Calculated properties

Sr2Pd2TeSeO12 (C2) by PBEsol -> ΔEf -1.37 eV atom⁻¹
SrIn4Ge3 (P4/mmm) by LDA (remark: doubtful: it includes the strain energy of another functional's geometry) -> ΔEf -0.12 eV atom⁻¹
CaPbTe2 (P4/mmm) by PET-OMAD-S (machine-learned potential) -> ΔEf -1.01 eV atom⁻¹
C10H6Br2AuI4N2 (P-1) by r2SCAN+D3(BJ) -> ΔEf -0.01 eV atom⁻¹
TaHf5O12 (C2/m) by BEEF-vdW (remark: doubtful: it includes the strain energy of another functional's geometry) -> ΔEf -3.37 eV atom⁻¹
YTiGe (I4/mmm) by PBEsol -> ΔEf -0.73 eV atom⁻¹
Cr4Mg (I4/m) by PET-OMat-S (machine-learned potential) -> ΔEf 0.33 eV atom⁻¹
BaMn2Si2 (I4/mmm) by r2SCAN-L (remark: doubtful: it includes the strain energy of another functional's geometry) -> ΔEf -0.33 eV atom⁻¹